Simulation summary

ErNi2Si2 (I4/mmm)
functional: DFT (r2SCAN)
CIELAB lightness: 71
CIELAB a* (+ red, − green): 7
yellowness (b*): 5
colour coordinate C* (CIELAB): 9

LaCr2Si2C (P4/mmm)
functional: DFT (r2SCAN)
CIELAB lightness: 75
CIELAB a* (+ red, − green): 0.00
yellowness (b*): 1
colour coordinate C* (CIELAB): 2

CaPdAgGe2 (I-4m2)
functional: DFT (r2SCAN)
CIELAB lightness: 73
CIELAB a* (+ red, − green): 7
yellowness (b*): 9
colour coordinate C* (CIELAB): 11

YScZr2As4 (P2/m)
functional: DFT (r2SCAN)
CIELAB lightness: 67
CIELAB a* (+ red, − green): -3
yellowness (b*): -2
colour coordinate C* (CIELAB): 4

SrPd3CuB (P6/mmm)
functional: DFT (r2SCAN)
CIELAB lightness: 81
CIELAB a* (+ red, − green): 0.00
yellowness (b*): 3
colour coordinate C* (CIELAB): 3

Cu2Au2Si (Fmm2)
functional: DFT (r2SCAN)
CIELAB lightness: 82
CIELAB a* (+ red, − green): -2
yellowness (b*): 3
colour coordinate C* (CIELAB): 4

La4NiAg3 (P4/mmm)
functional: DFT (r2SCAN)
CIELAB lightness: 77
CIELAB a* (+ red, − green): -5
yellowness (b*): 7
colour coordinate C* (CIELAB): 9

RuPdGa2 (Fm-3m)
functional: DFT (r2SCAN)
CIELAB lightness: 76
CIELAB a* (+ red, − green): -9
yellowness (b*): 6
colour coordinate C* (CIELAB): 11

Zr2Cu3Zn (P63/mmc)
functional: DFT (r2SCAN)
CIELAB lightness: 82
CIELAB a* (+ red, − green): 1
yellowness (b*): 4
colour coordinate C* (CIELAB): 4

MgHf (P-3m1)
functional: DFT (r2SCAN)
CIELAB lightness: 84
CIELAB a* (+ red, − green): 0.00
yellowness (b*): 4
colour coordinate C* (CIELAB): 4

Sc3PdCu2Al3 (P-62m)
functional: DFT (r2SCAN)
CIELAB lightness: 79
CIELAB a* (+ red, − green): -1
yellowness (b*): 1
colour coordinate C* (CIELAB): 2

VFeIrPt (Pmmm)
functional: DFT (r2SCAN)
CIELAB lightness: 84
CIELAB a* (+ red, − green): 0.00
yellowness (b*): -1
colour coordinate C* (CIELAB): 1

Sc4Pt3Cu (Pm)
functional: DFT (r2SCAN)
CIELAB lightness: 74
CIELAB a* (+ red, − green): -1
yellowness (b*): 2
colour coordinate C* (CIELAB): 2

Hf4RuIr3 (I4/mmm)
functional: DFT (r2SCAN)
CIELAB lightness: 73
CIELAB a* (+ red, − green): 3
yellowness (b*): 4
colour coordinate C* (CIELAB): 5

LaPdAg2 (Cmcm)
functional: DFT (r2SCAN)
CIELAB lightness: 76
CIELAB a* (+ red, − green): 4
yellowness (b*): 6
colour coordinate C* (CIELAB): 7

Ba3Pt2Zn4 (C2/m)
functional: DFT (r2SCAN)
CIELAB lightness: 77
CIELAB a* (+ red, − green): 3
yellowness (b*): 8
colour coordinate C* (CIELAB): 9

Rh2CuZn (C2/m)
functional: DFT (r2SCAN)
CIELAB lightness: 85
CIELAB a* (+ red, − green): 0.00
yellowness (b*): 6
colour coordinate C* (CIELAB): 6

CaY4Bi5 (Immm)
functional: r²SCAN+rVV10
CIELAB lightness: 64
CIELAB a* (+ red, − green): 3
yellowness (b*): -5
colour coordinate C* (CIELAB): 6

Mg4Ni2Sn5 (P2/m)
functional: DFT (r2SCAN)
CIELAB lightness: 88
CIELAB a* (+ red, − green): 0.00
yellowness (b*): 0.00
colour coordinate C* (CIELAB): 0.00

Ba3Au2Sn7 (Cmmm)
functional: DFT (r2SCAN)
CIELAB lightness: 81
CIELAB a* (+ red, − green): 1
yellowness (b*): 6
colour coordinate C* (CIELAB): 6

TaNiB (Pnma)
functional: DFT (r2SCAN)
CIELAB lightness: 78
CIELAB a* (+ red, − green): -1
yellowness (b*): 6
colour coordinate C* (CIELAB): 6

YMnC2 (Amm2)
functional: DFT (r2SCAN)
CIELAB lightness: 71
CIELAB a* (+ red, − green): -3
yellowness (b*): 4
colour coordinate C* (CIELAB): 5

Ba2Au6GaSi2 (R-3m)
functional: DFT (r2SCAN)
CIELAB lightness: 78
CIELAB a* (+ red, − green): -2
yellowness (b*): 8
colour coordinate C* (CIELAB): 9

Y6CuS5 (C2/m)
functional: DFT (r2SCAN)
CIELAB lightness: 77
CIELAB a* (+ red, − green): -1
yellowness (b*): 23
colour coordinate C* (CIELAB): 23

Mg2Pd8As (Immm)
functional: DFT (r2SCAN)
CIELAB lightness: 81
CIELAB a* (+ red, − green): 0.00
yellowness (b*): 5
colour coordinate C* (CIELAB): 5

Hf2SnN MAX phase
functional: DFT (r2SCAN)
CIELAB lightness: 79
CIELAB a* (+ red, − green): -4
yellowness (b*): -2
colour coordinate C* (CIELAB): 4

La3CSb (Pm-3m)
functional: r²SCAN+rVV10
CIELAB lightness: 59
CIELAB a* (+ red, − green): -1
yellowness (b*): -9
colour coordinate C* (CIELAB): 9

Au3Sn2Ge (Cmc21)
functional: DFT (r2SCAN)
CIELAB lightness: 87
CIELAB a* (+ red, − green): -1
yellowness (b*): 0.00
colour coordinate C* (CIELAB): 1

Nb6SnSb (Amm2)
functional: DFT (r2SCAN)
CIELAB lightness: 79
CIELAB a* (+ red, − green): 0.00
yellowness (b*): 2
colour coordinate C* (CIELAB): 2

Y4Rh2Pd (I-42d)
functional: DFT (r2SCAN)
CIELAB lightness: 80
CIELAB a* (+ red, − green): 0.00
yellowness (b*): 4
colour coordinate C* (CIELAB): 4

Sc2Ru5SiB2 (P4/mbm)
functional: DFT (r2SCAN)
CIELAB lightness: 69
CIELAB a* (+ red, − green): 5
yellowness (b*): -2
colour coordinate C* (CIELAB): 6

Ca6Ga2NF (Fm-3m)
functional: DFT (r2SCAN)
CIELAB lightness: 61
CIELAB a* (+ red, − green): 6
yellowness (b*): -14
colour coordinate C* (CIELAB): 15